DFT (r2SCAN) run on Be13C5N2 in Pnma finished: heat of formation = -0.47 eV per atom
DFT (r2SCAN) run on KNaLiTlF6 in P2_1 finished: heat of formation = -2.63 eV per atom
DFT (r2SCAN) run on BaMg30B42 in P31m finished: heat of formation = -0.14 eV per atom
DFT (r2SCAN) run on IrPd2Al2Bi in I4/mmm finished: heat of formation = -0.72 eV per atom
DFT (r2SCAN) run on Li6UHf2N6 in P-31m finished: heat of formation = -1.25 eV per atom
DFT (r2SCAN) run on AgTeO3 in R3 finished: heat of formation = -0.70 eV per atom
DFT (r2SCAN) run on Ce3Ni3Sb4 in I-43d finished: heat of formation = -0.94 eV per atom
r²SCAN+U run on Sr7Cu16SnO24 in Pmm2 finished: heat of formation = -1.49 eV per atom
r²SCAN+rVV10 run on Hf2Ge2SbTe in P4/nmm finished: heat of formation = -0.67 eV per atom
DFT (r2SCAN) run on Pt2CuGa in I4/mmm finished: heat of formation = -0.52 eV per atom
r²SCAN+rVV10 run on Y6Mg3O2N2Se6F2 in P-1 finished: heat of formation = -2.57 eV per atom
DFT (r2SCAN) run on NaSr3SiS3 in I-43m finished: heat of formation = -1.81 eV per atom
r²SCAN+U+rVV10 run on PdV2F12 in P21 finished: heat of formation = -2.52 eV per atom
DFT (r2SCAN) run on Ho3ScBe4Si4 in P-3m1 finished: heat of formation = -0.68 eV per atom
DFT (r2SCAN) run on Ti3CuC2 MAX phase, treated as non-magnetic finished: heat of formation = -0.66 eV per atom
DFT (r2SCAN) run on PaBO4 in I4_1/a finished: heat of formation = -3.15 eV per atom
DFT (r2SCAN) run on Sr2CoTaO6 in Cm finished: heat of formation = -2.80 eV per atom
DFT (r2SCAN) run on BaZn2O3 in Immm finished: heat of formation = -2.03 eV per atom
revTPSS run on Mo16Ga7B16 in Pmm2 finished: heat of formation = -0.47 eV per atom
DFT (r2SCAN) run on Sr4Ta2S9 in P2/c finished: heat of formation = -1.83 eV per atom
r²SCAN+U+rVV10 run on Li4Cr5F30 in P-1 finished: heat of formation = -2.46 eV per atom
r²SCAN+U run on AcCu7W8O32 in C2 finished: heat of formation = -1.88 eV per atom
DFT (r2SCAN) run on Sc2SeS2 in Immm finished: heat of formation = -2.11 eV per atom
DFT (r2SCAN) run on YHfOs4 in P6_3mc, treated as non-magnetic finished: heat of formation = -0.35 eV per atom